[HSEsol] rock-salt BaS (Fm-3m): calculated E_g^dir = 3.08 eV, density ρ = 4.40 g/cc, energy above the convex hull of competing phases = -315 meV per atom; vs experimental value: smallest direct gap = 3.94 eV (NaCl type, single crystal, 2 K, direct gap at X point), density = 4.25 g/cm³ (given as specific gravity)
[PBE] Al1 Cl2 I2 Na1 (#152): ΔH_f = -1.29 eV/atom
[PBE] B1 Nb1 O1 Sc1 (#59): density ρ = 5.97 g/cc, energy above the convex hull of competing phases = 67 meV per atom, energy of cohesion = 6.93 eV/atom, Fermi-level density of states = 0.32 per eV per atom
[HSE06] Cl6 Ga1 Rb2 Sc1 (#225): calculated band-gap energy = 3.60 eV
[r²SCAN+rVV10] NaLaHgF6 (P3): density ρ = 6.64 g/cc, energy above the convex hull of competing phases = 0 meV per atom, energy of cohesion = 4.51 eV/atom
[r²SCAN] Li8 O10 Sb2 (#7): magnetization M = 0.00 μB per atom
[r²SCAN] B1 C6 (#166): bulk modulus B_0 = 391 GPa
[HSE06] anhydrous beryllium sulfate (#9): magnetization M = 0.00 μB per atom